DFT results

Calculations on H interstitial near the SiO2–Si(110) interface (Δz = 0.0 Å into Si from interface 2, 1 O bonded in the +1 state, 1 Si in the -1 state) with HSE06 hybrid DFT (remark: one site in one model; a metastable level; a charge may be bound only by the small cell; this method missed its lab check; includes rebonding) yield a vertical transition level relative to the Si valence band maximum, q = -1 → 0 of 0.15 eV, a relaxation energy after the vertical transition from charge -1 to 0 of 0.43 eV and a mass-weighted atomic displacement on charge capture or emission, ΔQ (0/-1) of 4.3 amu^½ Å.